Simulation summary

Compound	Space group	Method	Result
trigonal MgCd₃SeTe₃	P3m1, trigonal	M06-SX	theoretical smallest direct gap 1.473 eV; hole mass (harmonic mean over directions) 0.308 m_e
rhombohedral Te₂Se	R3m, rhombohedral	GW (G₀W₀@r2SCAN)	theoretical band gap 0.72 eV